Crystal; Symmetry; System; Functional; Remark; Result
Mg4Zn2S4TeSe; Cm; +3% shear strain between [001] and [010]; M06-HF; -; theoretical band gap 7.8 eV
tetragonal SnMnAg2S4; I-42m, no. 121; -; MACE-MPA-0 (machine-learned potential); -; cell volume per atom 20 Å³ per atom
rhombohedral Bi2S2Se; R-3m, no. 166; +1.6% [1-100] uniaxial strain; HSE06+D3(BJ); -; cell volume per atom 26 Å³ per atom
orthorhombic Sr3BrCl5; Amm2, no. 38; -; PET-OMat-S (machine-learned potential); -; lowest optical phonon frequency at Γ (imaginary shown as negative) 45.35 cm⁻¹
rhombohedral CoLaH6; R-3m, no. 166; (0001)-plane biaxial strain: -0.5%; HSE06+BSE; doubtful; "electron–hole binding energy of the lowest direct excitonic state 0.642 eV; refractive index at 589 nm including excitonic effects 2.726"
cubic PtHfSi; F-43m, no. 216; -; GGA-PBEsol; -; "elastic modulus C44 84.45 GPa; Poisson's ratio (Hill) 0.323; longitudinal sound speed in the polycrystalline material 4.718 km s⁻¹; aggregate shear-wave velocity V_S 2.415 km s⁻¹; θ_D^el 304.8 K"
tetragonal Sn2Co; I4/mcm, no. 140; -1.5% [110] uniaxial strain; r²SCAN; -; "density of states N(E) averaged over approximately E_F ± 0.2 eV 0.455 states/eV per atom; strain energy 2.525 meV/atom; σ (uniaxial, tension positive) -2.921 GPa"
rhombohedral Ga2Mg6Ca3Sr; R3m, no. 160; -; SCAN; doubtful: it includes the strain energy of another functional's geometry; ΔE_mix vs. R-3m Ca2Mg3Ga and R-3m Sr2Mg3Ga 3.064 meV/atom
monoclinic Pd3Pt6ScY2; C2/m, no. 12; -; r²SCAN; -; "density of states N(E) averaged over approximately E_F ± 0.4 eV 0.647 states/eV per atom; highest Γ-point phonon frequency of the simulation cell 217.9 cm⁻¹; ΔE_mix vs. P4/mmm YPt2Pd and P4/mmm ScPt2Pd 9.571 meV/atom"
TaRuAgNi; Pmmm; -; MACE-MPA-0 (machine-learned potential); -; cell volume per atom 15 Å³ per atom
rhombohedral Bi2AuK5; R-3m, no. 166; -; MACE-MPA-0+D3(BJ) (machine-learned potential); -; enthalpy of formation -0.4 eV atom⁻¹
orthorhombic Ir5Nb3; Amm2, no. 38; -; MS-PBEl; -; enthalpy of formation -0.6 eV atom⁻¹
tetragonal Ga2CoSe4; I-42m, no. 121; (001)-plane biaxial strain: -0.75%; r²SCAN+rVV10; -; cell volume per atom 23 Å³ per atom
Ba2ScAgO4; P4/mmm; -; CAM-B3LYP; -; theoretical band gap 6.3 eV
trigonal Ga2SrGe2; P-3m1, no. 164; -; HSE; -; lowest optical phonon frequency at Γ (imaginary shown as negative) 18.47 cm⁻¹
hexagonal Zn2Mo2C; P6_3/mmc, no. 194; -; r²SCAN+rVV10+SOC; -; enthalpy of formation 0.1 eV atom⁻¹